DFT results

compound	system	theory	remark	principal component of A(¹⁷O) with the smallest absolute value [MHz]	¹⁷O principal hyperfine coupling constant (middle by magnitude) [MHz]	¹⁷O principal hyperfine coupling constant (largest in magnitude) [MHz]	core-polarisation term of the isotropic ¹⁷O HFCC [MHz]
sapphire (alumina)	complex of F replacing O and N replacing O, charge -1, spin 1/2, about C1 symmetry, nucleus: O with 4 Al at 1.83 to 1.95 Å, 1.88 Å from the atom with the most spin	HSE	this charge is never the stable one	-93.9	-94.1	-111	2.70